DFT results

## coincidence interface of Si-terminated NiSi2(111) with Ti-terminated TiN(111), 7:12 surface unit cells, twist angle 10.9°, in-plane strain in TiN of -2.8% and -2.8%
DFT-PBEsol results
remark: not checked against measurements; an idealized interface
work of cleaving inside the NiSi2, leaving its interfacial layer attached: 2.31 J/m²